Calculated properties

According to r²SCAN, Sc3Hf5N8 (space group R-3m, #166) has a density of 10.30 g/cc, an energy above the convex hull of competing phases of 1 meV per atom, a cohesive energy of 7.20 eV per atom and an electronic density of states at the Fermi level N(E_F) of 0.23 per eV per atom.
According to r²SCAN, Sc2WAl3 (space group P4332, #212) has a density of 5.42 g/cc, an energy above the convex hull of competing phases of 151 meV per atom, a cohesive energy of 4.74 eV per atom and an electronic density of states at the Fermi level N(E_F) of 1.01 per eV per atom.